Computed values

Compound; Space group; Method; Remark; Formation energy [eV per atom]
RuGe2; I4/mcm; GAM; -; -0.16
Mg5ZnS2Se2Te2; P1; r2SCAN meta-GGA; -; -1.26
AgCaSeI; R-3m; SCAN; doubtful: it includes the strain energy of another functional's geometry; -1.34
Zr3HfCN3; P3m1; DFT (PBEsol); -; -1.60
HfTiZr2O8; Imm2; DFT (PBEsol); -; -3.42
AuAgLa2O6; Pm; r2SCAN meta-GGA; -; -2.04
MgAl2Se4; R-3m; rev-vdW-DF2; -; -0.99
SnSc2ZnN4; I-4; vdW-DF3-opt1; -; -0.99
ZnNiBaAs2; I-4m2; HSE06 hybrid DFT; doubtful: it includes the strain energy of another functional's geometry; -0.65
BiAlO3; C2/m; DFT (PBEsol); -; -2.11
CaSrNI; P-3m1; AM05; -; -1.36
Sc3SeS2; Cmcm; HSE06 hybrid DFT; -; -1.91
Zr3TiSeTe7; Pm; SOGGA; doubtful: it includes the strain energy of another functional's geometry; -0.85
Mg3BN3; P63/m; DFT (PBEsol); -; -0.93
Co2AgBO4; I-42m; DFT (PBEsol); not the ground state; -1.06
SnSi4C5; I-4m2; r2SCAN meta-GGA; -; -0.07
YLaNi4Ga2; P-6m2; AM05; -; -0.54
CuNO3; R-3c; DFT (PBEsol); -; -0.34
BiLaRb2S4; P2/m; SG4; doubtful: it includes the strain energy of another functional's geometry; -1.29
Ga2ZrLuLa; I-4m2; AM05; -; -0.41
IrCu2; C2/m; r2SCAN+rVV10; -; 0.18
Cu2BeGeSe2S2; C2; SOGGA; -; -0.41
AuMg3N; Pm-3m; r2SCAN meta-GGA; -; -0.66
CdLiAgO2; C2/m; MACE-MPA-0+D3(BJ) (machine-learned potential); -; -1.01